1. Pt$_{5}$SnSb in P4/mmm, V$_{\mathrm{Pt}}$[0] center (12-fold site), 28-atom supercell, referenced to the pure elements: MACE-MPA-0 (machine-learned potential) formation enthalpy 0.1 eV
2. SnZnTe$_{2}$, V$_{\mathrm{Te}}$[0] center (next to 3 Sn) in a sheet, 36-atom supercell, referenced to the pure elements: HSE06 (remark: doubtful: it includes the strain energy of another functional's geometry) formation enthalpy 2.2 eV
3. Y$_{4}$Bi$_{3}$ in I-43d, Bi$_{\mathrm{Y}}$[0] center, supercell of 28 atoms, under yttrium-rich conditions: TM (remark: doubtful: it includes the strain energy of another functional's geometry) formation enthalpy 3.4 eV
4. KSO$_{4}$ in P-1, V$_{\mathrm{K}}$[0] center, 24-atom supercell, referenced to the pure elements: PBEsol formation enthalpy 5.5 eV